DFT results

According to r²SCAN+rVV10, gadolinium-doped GaN, hexagonal BN-like polymorph with planarity enforced, 16.7% cation-site doping (+1% biaxial strain relative to the wurtzite phase's (0001) plane, one Ga40Gd8N48 SQS cell) has an average Bader charge of Ga of 1.66 e, an average Bader charge of Gd of 1.90 e and an average Bader charge of N of -1.70 e.

According to r²SCAN+rVV10, yttrium-doped GaN, hexagonal BN-like polymorph with planarity enforced, 16.7% cation-site doping (+1% biaxial strain relative to the wurtzite phase's (0001) plane, one Ga40Y8N48 SQS cell) has an average Bader charge of Ga of 1.66 e, an average Bader charge of Y of 1.99 e and an average Bader charge of N of -1.72 e.

According to r²SCAN+rVV10, Gd-doped wurtzite GaN with Gd on 33.3% of cation sites ((0001) film, εxx = εyy = -2%, single SQS cell (Ga32Gd16N48)) has an average Bader charge of Ga of 1.62 e, an average Bader charge of Gd of 1.87 e and an average Bader charge of N of -1.70 e.

At the r²SCAN+rVV10 level, wurtzite GaN co-doped with Zn (4.17% of cation sites) and Ge (4.17% of cation sites) (fully relaxed, single Ga44Zn2Ge2N48 SQS) shows an average Bader charge of Ga of 1.67 e, an average Bader charge of Zn of 1.12 e, an average Bader charge of Ge of 2.07 e and an average Bader charge of N of -1.66 e.

At the r²SCAN+rVV10 level, tetragonal (P42/nmc) Hf0.5Zr0.5O2 with Ga on 6.25% of the cation sites and compensating vacancies on 1.56% of the O sites (clamped to the polar phase's (111) plane at 0% biaxial strain, in its own lowest orientation, one quasi-random Hf15Zr15Ga2O63 cell) (remark: the tetragonal cell is distorted, and is tetragonal only on average) shows an average Bader charge of Ga of 1.99 e, an average Bader charge of Hf of 2.73 e, an average Bader charge of Zr of 2.70 e and an average Bader charge of O of -1.35 e.

At the r²SCAN+rVV10 level, wurtzite GaN with Ca on 16.7% of the cation sites and Hf on 16.7% of the cation sites ((0001) film at -2% biaxial strain, one quasi-random Ga32Ca8Hf8N48 cell) shows an average Bader charge of Ga of 1.63 e, an average Bader charge of Ca of 1.44 e, an average Bader charge of Hf of 2.30 e and an average Bader charge of N of -1.71 e.

At the r²SCAN+rVV10 level, tetragonal (P42/nmc) Hf0.5Zr0.5O2:Ga with Ga at a cation-site fraction of 6.25% and compensating V_O at an O-site fraction of 1.56% (fully relaxed, single Hf15Zr15Ga2O63 SQS) shows an average Bader charge of Ga of 1.99 e, an average Bader charge of Hf of 2.73 e, an average Bader charge of Zr of 2.70 e and an average Bader charge of O of -1.36 e.

At the r²SCAN+rVV10 level, wurtzite GaN co-doped with Mg (16.7% of cation sites) and Si (16.7% of cation sites) ((0001) film, εxx = εyy = +2%, single SQS cell (Ga32Mg8Si8N48)) shows an average Bader charge of Ga of 1.65 e, an average Bader charge of Mg of 1.70 e, an average Bader charge of Si of 3.12 e and an average Bader charge of N of -1.91 e.

At the r²SCAN+rVV10 level, wurtzite GaN co-doped with Zn (12.5% of cation sites) and Hf (12.5% of cation sites) (fully relaxed, single Ga36Zn6Hf6N48 SQS) shows an average Bader charge of Ga of 1.66 e, an average Bader charge of Hf of 2.33 e, an average Bader charge of Zn of 1.11 e and an average Bader charge of N of -1.67 e.

At the r²SCAN+rVV10 level, scandium-doped GaN, hexagonal BN-like polymorph with planarity enforced, 33.3% cation-site doping (-3% biaxial strain relative to the wurtzite phase's (0001) plane, one Ga32Sc16N48 SQS cell) shows an average Bader charge of Ga of 1.61 e, an average Bader charge of Sc of 1.89 e and an average Bader charge of N of -1.70 e.

According to r²SCAN+rVV10, rock salt GaN with Si on 6.25% of the cation sites and compensating vacancies on 2.08% of the cation sites (stress-free, one quasi-random Ga44Si3N48 cell) has an average Bader charge of Ga of 1.76 e, an average Bader charge of Si of 3.11 e and an average Bader charge of N of -1.81 e.

At the r²SCAN+rVV10 level, wurtzite GaN with Zn on 6.25% of the cation sites and compensating vacancies on 2.08% of the N sites (stress-free, one quasi-random Ga45Zn3N47 cell) shows an average Bader charge of Ga of 1.66 e, an average Bader charge of Zn of 1.08 e and an average Bader charge of N of -1.66 e.

According to r²SCAN+rVV10, Mg/Zr co-doped rocksalt GaN with 12.5% Mg and 12.5% Zr on the cation sites (fully relaxed, single Ga36Mg6Zr6N48 SQS) has an average Bader charge of Ga of 1.72 e, an average Bader charge of Zr of 2.39 e, an average Bader charge of Mg of 1.72 e and an average Bader charge of N of -1.80 e.

At the r²SCAN+rVV10 level, wurtzite GaN co-doped with Mg (25% of cation sites) and W (8.33% of cation sites) (fully relaxed, single Ga32Mg12W4N48 SQS) shows an average Bader charge of Ga of 1.65 e, an average Bader charge of W of 2.47 e, an average Bader charge of Mg of 1.70 e and an average Bader charge of N of -1.73 e.

According to r²SCAN+rVV10, B-doped wurtzite GaN with B on 4.17% of cation sites ((0001) film, εxx = εyy = +3%, single SQS cell (Ga46B2N48)) has an average Bader charge of Ga of 1.65 e, an average Bader charge of B of 2.17 e and an average Bader charge of N of -1.67 e.

According to r²SCAN+rVV10, Ca/Ti co-doped rocksalt GaN with 12.5% Ca and 12.5% Ti on the cation sites (fully relaxed, single Ga36Ca6Ti6N48 SQS) has an average Bader charge of Ga of 1.66 e, an average Bader charge of Ti of 2.05 e, an average Bader charge of Ca of 1.46 e and an average Bader charge of N of -1.68 e.